Simulation summary

| Crystal | System | Theory | Remark | Site-averaged Zr polar displacement δ$_{a}$ [Å] | Average Zr polar off-centering along b [Å] | Average Zr polar off-centering along c [Å] |
|---|---|---|---|---|---|---|
| perovskite SrZrO3 with 1 Ta for Zr and 1 N for O in 8 formula units | lowest arrangement found, stress-free, space group P1, pseudocubic axes a ≤ b ≤ c | DFT (PBEsol) | not checked against measurements; includes local shifts around the defects | 0.003 | 0.002 | 0.011 |